DFT results

V₂AuS₄ in No. 44, (010)-oriented surface, Au-terminated, with 2 S beneath, from the bulk band edges by DFT (r2SCAN) => ionization energy 4.77 eV